Computed values

| Formula | Case | Theory | Remark | ¹⁷O quadrupole coupling C_Q (eQV_zz/h) [MHz] | η (EFG) |
|---|---|---|---|---|---|
| a-InGaZnO4 model prepared by cooling at 270 K/ps | O atom (bonded to 1 In, 1 Ga and 2 Zn at 1.85 to 2.14 Å), melt-quench model no. 2, without defects | DFT (r2SCAN) | such values missed their lab check; a learned potential made the glass | -3.65 | 0.29 |